First-principles data

| Formula | Space group | Theory | Tuned short-range Fock exchange fraction α [%] | Wannier function spread (tuning orbital) [Å²] |
|---|---|---|---|---|
| Sc<sub>2</sub>AlSiSe<sub>4</sub> | P-3m1 | an optimally tuned hybrid (PBE-based) | 27.0 | 2.10 |
| CsTaSe<sub>3</sub> | Cmc2<sub>1</sub> | an optimally tuned hybrid (PBE-based) | 25.5 | 2.98 |
| Cs<sub>2</sub>Mo<sub>3</sub>O<sub>10</sub> | C2/c | an optimally tuned hybrid (PBE-based) | 21.4 | 1.04 |
| KGe<sub>5</sub>P<sub>7</sub> | P2/m | an optimally tuned hybrid (PBE-based) | 23.7 | 3.45 |